DFT results

orthorhombic Cd3Mg2Se4Te in Imm2, orthorhombic was studied in PBE0-1/3, where its calculated smallest direct gap equals 2.855 eV. ScMn2B6 in Immm (spins alternating (010) planes) was studied in MS1, where its density of states within about 0.4 eV of the Fermi level equals 0.243 states/eV per atom and its largest spin moment on one atom equals 1.805 μB.